- K4Na2Li2TeSe3 (Fmm2, no. 42): r²SCAN mean Se–neighbor distance (4 nearest neighbors) 2.813 angstrom
- Zn4Se2STe (Pm, no. 6): r²SCAN+rVV10 mean Se–neighbor distance (4 nearest neighbors) 2.509 angstrom, mean S–neighbor distance (4 nearest neighbors) 2.410 angstrom
- Mg2CdZnSeS3 (Pm, no. 6): r²SCAN mean Se–neighbor distance (4 nearest neighbors) 2.533 angstrom, mean S–neighbor distance (4 nearest neighbors) 2.460 angstrom
- Cu2ZnGeSe3Te (Cm, no. 8): r²SCAN mean Se–neighbor distance (4 nearest neighbors) 2.431 angstrom
- CuHg2GaTeSe2S (P1, no. 1): r²SCAN mean Se–neighbor distance (4 nearest neighbors) 2.571 angstrom
- LiAg2NbSeS3 (Cm, no. 8): HSE mean Se–neighbor distance (4 nearest neighbors) 2.600 angstrom, mean S–neighbor distance (4 nearest neighbors) 2.478 angstrom
- Ag2In2SeSTe2 (P1, no. 1): HSE mean Se–neighbor distance (4 nearest neighbors) 2.656 angstrom
- Ag2CdGeS2Se2 (C2, no. 5): HSE mean Se–neighbor distance (4 nearest neighbors) 2.599 angstrom
- LiCuGa2Se2S2 (C2, no. 5): HSE mean Se–neighbor distance (4 nearest neighbors) 2.444 angstrom, mean S–neighbor distance (4 nearest neighbors) 2.340 angstrom